GaZnPdRh(1 1 0) (space group F-43m, cubic) (slab thickness = 17.0 Å) was studied in DFT (PBEsol), where its calculated band gap equals 0.0 eV.